Computed values

HSE06 on r2SCAN geometries predicts that an O atom (bonded to 3 In and 1 Ga; 2.98 Å from the defect) at an O vacancy (charge 0; the missing O was bonded to 1 In and 2 Ga; nearest metals Ga at 1.6 Å, Ga at 1.9 Å, In at 2.0 Å, Ga at 3.2 Å and In at 3.2 Å) in amorphous indium gallium oxide with an atomic In:Ga ratio of 3:1 (remark: such values missed their lab check; a learned potential made the glass) has a ¹⁷O quadrupolar coupling constant C_Q of -2.68 MHz.
HSE06 on r2SCAN geometries predicts that an O atom (bonded to 2 In and 1 Ga; 3.77 Å from the defect) at interstitial H (charge -1; as H on metal; nearest metals Ga at 1.6 Å, Ga at 2.5 Å, In at 2.7 Å, Ga at 3.2 Å and Ga at 3.8 Å) in amorphous InGaZnO4 of low density (5.24 g/cm³) (remark: such values missed their lab check; a learned potential made the glass; usually not the lowest form at this charge) has a ¹⁷O quadrupolar coupling constant C_Q of 5.64 MHz.
transition-state theory on optB88-vdW//r2SCAN+rVV10 (no better than guessing on published processes) predicts that the initial uptake of triethylaluminium after the inhibitor (dimethylamino)trimethylsilane (100 Pa; a full layer wherever it stays) on pair of bare Mo(110) and, as its reference, amorphous SiO₂ with 4.1 OH/nm² (precursor pressure at the surface 10 Pa) (remark: r2SCAN+rVV10 missed its lab check on sticking probabilities; first steps on ideal surfaces, not a film's selectivity; one patch of a glass that a learned potential made; the limits are for a further step that takes 1 s or no time; the slab has a lower form; this approach missed its lab check on selectivity; uptake on Mo(110) may be too high; uptake on SiO2 may be too high) has a lower bound on the uptake rate on Mo(110) relative to that on SiO₂ at 250 °C, as log10 of 13.4 and an upper limit of log10 of the uptake rate on Mo(110) over that on SiO₂ at 250 °C of 16.2.
DFT-HSE06 predicts that HfO₂ in the polar orthorhombic Pca2_1 structure with Ta replacing 12.5% of the cations and 3.12% of the cation sites left empty for charge compensation (fully relaxed, single Hf₂₇Ta₄O₆₄ SQS) (remark: not checked against measurements) has a mean high-frequency relative permittivity of 4.50.
ωB97M-V/C-PCM//B3LYP-D4 predicts that Si(CH₃)₃(OSi(OH)₃) + H₂O₂ → Si(CH₃)₃(OOH) + Si(OH)₄ (in water) (non-ionized species at 1 mol·L⁻¹ in pure water, solvent not modeled explicitly) (remark: checked against only a few measurements) has a reaction free energy at 25 °C of 18.8 kJ mol⁻¹.
r2SCAN+rVV10 gives polar orthorhombic (Pca21) HfO2 with Sc on 12.5% of the cation sites and compensating vacancies on 3.12% of the O sites (stress-free, one quasi-random Hf28Sc4O62 cell, lowest unconstrained path found for polarization reversal in 32 formula units) (remark: not checked against measurements) a switching barrier Eb of 36.5 meV per formula unit.
r2SCAN+rVV10 gives an N atom (bonded to 2 H and C, and to Al of the surface) of intact adsorbed aniline on amorphous Al2O3 with 7.2 OH per nm² (coverage 0.90 per nm²) (remark: one small patch, and a learned potential made the glass; the surface is metastable, as it has a lower form) a d_N-H of 1.02 angstrom, a d_N-C of 1.44 angstrom, a r(N_ads–Al_surf) of 2.11 angstrom and a Δz above the uppermost heavy atom of the adsorbate-free surface of 0.0 angstrom.
LAK on r2SCAN geometries gives an O atom (bonded to 5 In at 2.17 to 2.53 Å) in amorphous In2O3 (defect-free, quenched sample 4) (remark: such values missed their lab check; a learned potential made the glass) a ¹⁷O quadrupolar coupling constant C_Q of 2.02 MHz.
r2SCAN+rVV10 predicts that a substrate-free ZrO₂ film 6 cation layers thick, cut parallel to the (010) plane of the monoclinic P21/c crystal (HF coverage of 1 per 27 Å² on each side) (remark: not checked against measurements) has a tensile surface stress along the 5.13 Å in-plane lattice vector (compression negative) of 0.88 N/m, a surface stress perpendicular to the 5.13 Å cell edge (tensile positive) of 1.68 N/m and a magnitude of the surface shear stress along the 5.13 Å cell edge of 1.40 N/m.
DFT-r2SCAN predicts that W migration by the vacancy mechanism in RuAl (space group Pm-3m) (on Al's site, paired with a vacancy of Al) has a net atomic charge of W from Bader analysis, lowest-energy state of 0.91 e, a μ(W) in the lowest-energy state of 0.01 μB, a relaxation volume Ω_rel of the lowest-energy state of 2.9 Å³, a minimum W-Ru distance in the ground state of 2.57 angstrom and a minimum W-Al distance in the ground state of 2.99 angstrom.
rev-vdW-DF2 predicts that an adlayer of HCOO on Ru(10-15) (1.35 nm² cell) has a WF at 8.9 per nm² of 5.15 eV and a layer-averaged Bader charge of the adsorbates at a surface density of 8.9 nm⁻² of -0.54 e.
DFT-HSE06 predicts that Cu on Si's site in 4H-SiC (space group P63mc) (in its lowest form at each charge) (remark: not checked against measurements) has a ΔEf (q = -1, EF = E_VBM) at a hydrostatic volume change ΔV/V0 = -1.5% of 83 meV, a ΔEf (q = -1, EF = E_VBM) at a hydrostatic volume change ΔV/V0 = +1.5% of -83 meV, a strain-induced shift in formation energy under -2% in-plane biaxial strain on (001), q = -1, EF = E_VBM of -44 meV, a strain-induced shift in formation energy under +2% in-plane biaxial strain on (001), q = -1, EF = E_VBM of -181 meV, a formation enthalpy change of the defect in charge state -1 with uniaxial loading along [100] to -1% strain, preferred orientation, Fermi energy at the valence-band edge of -60 meV and a formation enthalpy change of the defect in charge state -1 with uniaxial loading along [100] to +1% strain, preferred orientation, Fermi energy at the valence-band edge of -54 meV.
optB88-vdW//r2SCAN+rVV10 predicts that Mo(C6H6)2 adsorbed on a full inhibitor layer of acetic acid (bound by AcOH → C2H3O* + O* + ½ H2; 3.9 per nm²), less one molecule per cell, on bare (110) face of molybdenum (lateral cell area: 1.54 nm²) (remark: not checked against measurements; a structure isn't fully relaxed) has an energy of molecular adsorption, with negative values meaning bound of -1.24 eV.
DFT-HSE06 predicts that wurtzite Al0.67Sc0.33N with Be on 6.25% of the cation sites and compensating vacancies on 2.08% of the N sites (stress-free, one quasi-random Al29Sc16Be3N47 cell, single domain) (remark: not checked against measurements) has a C11 of 286 GPa, a C12 of 133 GPa, a C13 of 122 GPa, a C33 of 201 GPa and a C44 of 92 GPa.
r2SCAN+rVV10 gives a shorted capacitor of wurtzite Al0.67Sc0.33N (0001) between Ti-ended TiN(111) electrodes (8 cation planes thick, ordered alloy with zigzag chains of the rarer cation, rock-salt TiN strained to fit the film, abrupt single-domain model) (remark: not checked against measurements; the electrode is strained by up to 5.6%) a normal component of the zero-field polarization for the geometry of the film's central layers, measured from the centrosymmetric layered hexagonal structure of 112.4 μC cm⁻², an electric displacement field at the center of the film of 115.4 μC cm⁻² and an out-of-plane strain at the film centre with respect to bulk constrained to the same in-plane lattice of 0.8 %.
RPBE//rev-vdW-DF2 gives C₂H₅* → C₂H₄* + H* on Al-terminated θ-CuAl₂(001) with 10.9 N/nm² preadsorbed (simulation cell of 1.46 nm² in the surface plane) (remark: the surface itself rearranges; may include a further rebuilding of the surface) an activation barrier relative to the adsorbed reactant of 1.65 eV, a reverse activation barrier from the separately adsorbed products of 0.28 eV and an ETS(covered) − ETS(clean), both relative to the gas phase of 0.65 eV.
r2SCAN+rVV10 predicts that a free-standing (011) film of 8 cation layers cut from polar orthorhombic (Pca21) HfO2 (polar axis c, 1×2 cell, with 1 × (OH⁻ added on the positive face and H⁺ added on the negative face) per 74 Å² cell) (remark: not checked against measurements) has an ECN of cation layer 1 from the P+ surface of 5.5, an ECN of cation layer 2 from the P+ surface of 6.7, an ECN of cation layer 3 from the P+ surface of 6.6, an ECN of cation layer 4 from the P+ surface of 6.7, an ECN of cation layer 5 from the P+ surface of 6.6 and an ECN of cation layer 6 from the P+ surface of 6.7.
rev-vdW-DF2 predicts that a rhombohedral-stacked WS₂ bilayer in the AbA BcB configuration (bottom-up stacking notation, uppercase anions) (remark: not checked against measurements) has an energy of the valence band top measured from the vacuum level above of -5.585 eV and a conduction band minimum relative to the top vacuum level of -4.164 eV.
optB88-vdW//rev-vdW-DF2 predicts that H₂O_ads on tungsten (110) (remark: the same calculation in rev-vdW-DF2 missed its lab check on binding energies) has a ΔG of adsorption at 200 °C and a pressure of 10 Pa, harmonic adsorbate model of 0.37 eV, a ΔG of adsorption at 300 °C and a pressure of 10 Pa, harmonic adsorbate model of 0.58 eV and a ΔG of adsorption at 400 °C and a pressure of 10 Pa, harmonic adsorbate model of 0.79 eV.
r2SCAN+rVV10 gives a shorted parallel-plate capacitor made of (0001)-oriented WZ Al₀.₆₇Sc₀.₃₃N and (001)-oriented, cobalt-terminated CoAl electrodes (8 cation planes thick, ordered alloy with zigzag chains of the rarer cation, CsCl-type CoAl strained to fit the film, abrupt single-domain model, planes counted from the interface that the polarization points away from) (remark: not checked against measurements) an average cation Bader charge in cation layer 7 of 2.23 e and an average cation Bader charge in cation layer 8 of 2.12 e.
r2SCAN+rVV10 gives the reaction H(surface) + 1/2 I2(g) → I(surface) + 1/2 H2(g) on Si₀.₅Ge₀.₅(100)-(2×1) with one H per dimer atom, after substituting I for 3.3 H per nm² (lateral cell area of 1.23 nm²) (remark: this method missed its lab check on metals; one random arrangement of the alloy) an integral reaction energy at this coverage, averaged from zero coverage of -1.04 eV.
ωB97X-D3(BJ) predicts that the prereaction complex for the ligand exchange TiF₄(g) + AlH(CH₃)₂(g) → TiHF₃(g) + Al(CH₃)₂F(g) (spin singlet) has an Al-F bond distance (bond that forms during the reaction) of 1.77 angstrom and a Mayer bond index of the Al-F bond that the reaction creates of 0.65.
DFT-r2SCAN predicts that an O atom (bonded to 2 In and 1 Ga; 2.58 Å from the defect) at interstitial H (charge -1; as H on metal; nearest metals Ga at 1.8 Å, In at 2.1 Å, Zn at 2.6 Å, Zn at 2.7 Å and In at 3.0 Å) in amorphous mixed oxide of indium, gallium and zinc in the atomic proportions 2:1:1 (remark: not checked against measurements; a learned potential made the glass; usually not the lowest form at this charge; without the cell's charged background, about 0.2 eV higher per unit of positive charge; with the core hole its sign may differ) has an O 1s binding energy shift without final-state effects, relative to the O average in the defect-free film of -0.43 eV and an initial-state O 1s core-level binding energy shift relative to the same atom in the defect-free structure of -0.30 eV.
DFT-PBEsol predicts that Y-substituted wurtzite Al₀.₇₅Sc₀.₂₅N (16.7% cation-site substitution) (zero stress, single Al₂₈Sc₁₂Y₈N₄₈ SQS, homogeneous polarization switching via the nonpolar h-BN-like phase) (remark: not checked against measurements) has a switching barrier Eb of 79.8 meV per formula unit and a total energy change on polarization reversal with the dopant configuration frozen of -1.6 meV per formula unit.